When the (100) facet of ScZr2Co in Pnma (slab thickness = 6.2 Å) is calculated with r²SCAN, the work function is 3.50 eV. When the (110) surface of ScZrInGa in P4mm (6.5 Å film) is calculated with r²SCAN, the avg. NN distance r_NN is 2.966 Å, the slab thickness d between the centres of the outermost atoms is 4.566 Å and the shortest interatomic distance d_min is 2.889 Å. We ran OFR2 on the (111) facet of ordered Mg2Si0.25Sn0.75 in Pm-3m (slab thickness = 11.5 Å) (remark: doubtful: it includes the strain energy of another functional's geometry) and found that its surface energy γ is 0.56 J/m². We ran GAM on an Au-on-Cu substitution (Au_Cu) (next to 5 In and 9 Ni) in Ni5Cu3In4 in P3m1 (1/9 substitution) and found that its average DOS within approximately ±0.4 eV of the Fermi level is 0.571 states/eV per atom. We ran GGA-PBEsol on Zn substituting for Fe in fcc Fe in Fm-3m (1 in 27) (remark: doubtful) and found that its average DOS within approximately ±0.4 eV of the Fermi level is 1.384 states/eV per atom, its spin polarization P close to the Fermi level is 1.16 %, its net magnetic moment of the simulation cell (spin only) is 7.383 Bohr magnetons and its maximum spin magnetic moment on a single atom is 1.246 Bohr magnetons. We ran GGA-PBEsol on Ga2Te5 in I4/m and found that its E_form is -0.21 eV atom⁻¹. We ran GAM on a (0001) film of Au2In3 (roughly 13 Å in thickness, outermost In sites occupied by Pd) and found that its calculated bandgap is 0.00 eV. We ran PET-MAD-S 1.6 (machine-learned potential) on a N-on-P substitution (N_P) (next to 3 Al and 1 In) in InAl2P2Sb in Cm (1/12 substitution) and found that its substitutional energy is 0.60 eV. We ran GGA-PBEsol on the (110) facet of Ta5Fe in P4/mmm (slab thickness = 9.0 Å) and found that its average DOS within approximately ±0.2 eV of the Fermi level is 1.077 states/eV per atom, its spin polarization P close to the Fermi level is 2.63 % and its maximum spin magnetic moment on a single atom is 0.917 Bohr magnetons. We ran HSE on a neutral Ti-on-Zr antisite in HfZr2TiO8 in C2/m (36-atom cell, from the pure elements) and found that its defect formation energy is 1.10 eV. We ran GGA-PBEsol on Ba6Os2N6O in R-3 and found that its spin polarization P close to the Fermi level is 6.39 % and its maximum spin magnetic moment on a single atom is 0.029 Bohr magnetons. When a neutral N-on-As antisite in Al4NP2As in Cm (32-atom cell, from the pure elements) is calculated with HSE (remark: doubtful: it includes the strain energy of another functional's geometry), the defect formation energy is 0.17 eV. We ran r²SCAN on a neutral Cu-on-In antisite (Cu_In) in Y3Cu2In3 in P31m (24-atom supercell, elemental reference states) and found that its defect formation energy is 1.08 eV. We ran rVV10 on a neutral Te-on-Hf antisite (3-fold site) in Hf3S4Te2 in P-3m1 (36-atom cell) and found that its average DOS within approximately ±0.4 eV of the Fermi level is 0.197 states/eV per atom. When a Sn-on-Bi substitution (Sn_Bi) in Cs3Bi2 in C2/c (12.5% Sn substitution) is calculated with rMS-RPBEl, the average DOS within approximately ±0.4 eV of the Fermi level is 0.883 states/eV per atom. When a Li-on-Cu substitution (Li_Cu) in Y3Cu4Si4 in C2/m (1/12 substitution) is calculated with r²SCAN, the average DOS within approximately ±0.4 eV of the Fermi level is 0.223 states/eV per atom. When HgIn4Sb4Se in Cm is calculated with GGA-PBEsol, the a is 7.888 Å, the unit cell dimension b is 4.619 Å, the unit cell dimension c is 18.64 Å, the volumetric mass density is 6.048 g cm⁻³, the avg. NN distance r_NN is 2.756 Å and the Hg–neighbour distance averaged over the 4 closest atoms is 2.780 Å. We ran HSE on the (10-10) facet of Sc3CuZn3Si2 in P-62m (slab thickness = 16.6 Å) and found that its average DOS within approximately ±0.2 eV of the Fermi level is 0.315 states/eV per atom. When Cd2ZnHg5S2Te6 in Cm is calculated with GGA-PBEsol, the V/N is 31.1 A^3/atom. We ran GGA-PBEsol on a neutral Al vacancy defect (v_Al) (site 4 of 4) in NbMoPt2Al4 in Pmm2 (calculated in a cell of 32 atoms) and found that its average DOS within approximately ±0.4 eV of the Fermi level is 0.704 states/eV per atom. When Si substituting for Ga in IrGa4Al in I4/mcm (1 in 16) is calculated with GGA-PBEsol (remark: doubtful), the average DOS within approximately ±0.4 eV of the Fermi level is 0.359 states/eV per atom. We ran HSE on a neutral Mn vacancy defect (v_Mn) in a sheet of TiMn2S6 (calculated in a cell of 27 atoms) (remark: doubtful) and found that its EA is 5.62 eV. We ran SG4 on a (11-20) film of YPd2Sb (around 11 Å in thickness, indices relative to the ordered structure's axes, outermost Pd exchanged for Ag) and found that its average DOS within approximately ±0.2 eV of the Fermi level is 0.500 states/eV per atom. When a neutral Sb interstitial in InAl5As5Sb in Pm (24-atom cell) is calculated with HSE, the calculated highest occupied to lowest unoccupied eigenvalue gap is 0.000 eV.